Calculated properties

| Compound | Symmetry | Method | Volume per atom [Å3/atom] |
|---|---|---|---|
| cubic ZnHfPtPd | F-43m, #216 | PBEsol | 15.9 |